First-principles data

Mo(C$_2$H$_5$)I$_3$/Mo(110) by rev-vdW-DF2 (remark: some starts fell apart, so it may be short-lived) → net adsorbate charge (Bader partitioning of the electron density) -1.06 e, adsorption-induced work function change at a coverage of one adsorbate per 1.12 nm² -0.99 eV, ω$_{max}$ of the adsorbate (harmonic) 3029 cm^-1